Calculated properties

Task: estimate the the study of a defect (r2SCAN+rVV10, against HSE06's band edges) result for a nickel interstitial in wurtzite-stannite Ag<sub>2</sub>HgSnS<sub>4</sub>.
Answer: E<sub>f</sub>(defect) at E<sub>F</sub> = (E<sub>V</sub> + E<sub>C</sub>)/2 for the most favorable chemical potentials 1.69 eV and midgap interstitial formation energy E<sub>form</sub> relative to the elemental phase 0.71 eV

Task: estimate the r2SCAN result for KTiTaO<sub>5</sub> [Pnma].
Answer: volume per atom 14.1 A^3/atom

Q: What does r2SCAN give for the Sm-Pt-Al compound SmPt4Al6 [P-6m2]?
A: The theoretical density is 9.87 g/cm3, the formation energy ΔE<sub>cp</sub> relative to the most competing phases is 13 meV/atom and the density of states at the Fermi energy is 0.35 per eV per atom.

Q: What does HSE06 with spin-orbit coupling where it matters, at 300 K give for AlN [F-43m]?
A: The hole density-of-states effective mass (HSE06) is 6.87 mₑ.